Simulation summary

rev-vdW-DF2//r2SCAN+rVV10 predicts that the reaction [C4H9S]* + LaCp3 → C5H5* + [C4H9S]La(C5H5)2* (LaCp3 = tris(cyclopentadienyl)lanthanum) at a full inhibitor layer of butanethiol (bound by BuSH + OH* → C4H9S* + H2O; 3.3 per nm²) on amorphous HfO2 film surface with an areal OH density of 6.7/nm² (1.19 nm² supercell) (remark: not checked against measurements; in the adsorbed product the ligand only bridges to the surface; one patch of a glass that a learned potential made) has a ΔE, separated reactants → adsorbed products of -0.33 eV.
optB88-vdW//r2SCAN+rVV10 gives the reaction Ru(EtCp)(NC4H4) → Ru(NC4H4)* + EtCp* (Ru(EtCp)(NC4H4) = (ethylcyclopentadienyl)(pyrrolyl)ruthenium) on bare (100) face of TiN (1.16 nm² supercell) (remark: not checked against measurements) a ΔE, separated reactants → adsorbed products of -1.65 eV.
optB88-vdW//r2SCAN+rVV10 gives the reaction WOCl4 → WOCl4* (between the inhibitors) at a full inhibitor layer of butanethiol (bound by BuSH → C4H9S* + ½ H2; 6.1 per nm²), less one molecule per cell, on bare W(110) surface (1.48 nm² supercell) (remark: not checked against measurements; the inhibitors move aside, over an unknown barrier; the reference layer relaxed to a lower form) a ΔE, separated reactants → adsorbed products of -2.45 eV.
optB88-vdW//r2SCAN+rVV10 predicts that the reaction O-H* + Ru(tmm)(CO)3 → O-Ru(CO)3(tmm·H)* (Ru(tmm)(CO)3 = tricarbonyl(trimethylenemethane)ruthenium) at a full inhibitor layer of phenol (bound by phenol + OH* → C6H5O* + H2O; 4.1 per nm²), less one molecule per cell, on amorphous SiO2 film surface with an areal OH density of 4.1/nm² (1.45 nm² supercell) (remark: not checked against measurements; one patch of a glass that a learned potential made; the slab has a lower form) has a ΔE, separated reactants → adsorbed products of 1.04 eV.
r2SCAN+rVV10 predicts that the reaction Mo(CO)6 → Mo(CO)5* + CO* at a full inhibitor layer of 3-hexyne (bound by hexyne → C6H9* + ½ H2; 3.3 per nm²) on bare Mo(110) surface (1.54 nm² supercell) (remark: not checked against measurements) has a ΔE, separated reactants → adsorbed products of -0.82 eV.
r2SCAN+rVV10 predicts that the reaction Ru(tmm)(CO)3 → Ru(tmm)(CO)2* + CO (Ru(tmm)(CO)3 = tricarbonyl(trimethylenemethane)ruthenium) at a full inhibitor layer of ethanol (bound by EtOH + OH* → C2H5O* + H2O; 3.4 per nm²) on amorphous MoO3 with 4.1 OH per nm² (a model of molybdenum's native oxide) (1.46 nm² cell) (remark: not checked against measurements; a structure isn't fully relaxed; one patch of a glass that a learned potential made) has a ΔE, separated reactants → adsorbed products of 0.50 eV and a reaction energy including product desorption, relative to the separated reactants of 0.72 eV.
rev-vdW-DF2//r2SCAN+rVV10 predicts that the reaction RuO4 → RuO3* + O* at a full inhibitor layer of (dimethylamino)dimethyl(octyl)silane (bound by SiMe2(nOct)(NMe2) → SiC12H28N* + ½ H2; 1.9 per nm²), less one molecule per cell, on bare Ru(0001) surface (1.57 nm² supercell) (remark: not checked against measurements; its electronic state is in doubt; the reference layer relaxed to a lower form) has a ΔE, separated reactants → adsorbed products of -5.09 eV.
r2SCAN+rVV10 gives the reaction Si-H* + RuCp2 → Si-Ru(C5H5)* + CpH (RuCp2 = bis(cyclopentadienyl)ruthenium) on Si(100)-(2×1), with one NH2 and one H on each dimer, and every NH2 on the same side of the row (1.18 nm² cell) (remark: not checked against measurements) a ΔE, separated reactants → adsorbed products of 1.39 eV, a reaction energy including product desorption, relative to the separated reactants of 1.80 eV, a ΔE_rxn (separated reactants → separated products, surface annealed) of 1.68 eV and an energy cost of desorbing the volatile by-product of 0.41 eV.